DFT results

When P4/nmm TaMoN(001) on Ia-3 AgSbF6(100) is calculated with r2SCAN+rVV10 (remark: this method failed a lab check: work of separation), the work of separation is 2.26 J m-2.

We ran r2SCAN+rVV10 on tetragonal TaMoN(001) grown on cubic AlP(110) (remark: this method failed a lab check: work of separation) and found that its work of separation is 1.14 J m-2.

We ran r2SCAN+rVV10 on rhombohedral Bi2Te3(0001) grown on orthorhombic ZnGeN2(010) and found that its work of separation is 0.42 J m-2, its shortest interfacial contact distance is 2.83 angstrom and its interface dipole is -0.71 eV.

When Cmc21 WP2(010) on Pm-3m K3AuO(110) is calculated with r2SCAN+rVV10 (remark: this method failed a lab check: work of separation), the work of separation is 0.55 J m-2.

When orthorhombic MoP2(010) grown on wurtzite-derived Zn2PN3(100) is calculated with r2SCAN+rVV10 (remark: this method failed a lab check: work of separation), the work of separation is 0.80 J m-2.

We ran r2SCAN+rVV10 on trigonal CaCd2As2(0001) grown on fergusonite PrNbO4(010) and found that its work of separation is 0.56 J m-2, its shortest interfacial contact distance is 2.35 angstrom and its interface dipole is 0.61 eV.

When antifluorite Ir2P(111) grown on monoclinic Zn3Mo2O9(001) is calculated with r2SCAN+rVV10 (remark: this method failed a lab check: work of separation), the work of separation is 1.07 J m-2.

We ran r2SCAN+rVV10 on body-centered tetragonal In(101) grown on rhombohedral MoS2(0001) (remark: this method failed a lab check: work of separation) and found that its work of separation is 0.53 J m-2.